Calculated properties

SiO2(10-10) (P3221)/ZrO2(100) (P42/nmc) junction by r2SCAN+rVV10 with HSE06 band edges => band offset VBM(SiO2) − VBM(ZrO2) 0.33 eV, band offset CBM(SiO2) − CBM(ZrO2) 2.50 eV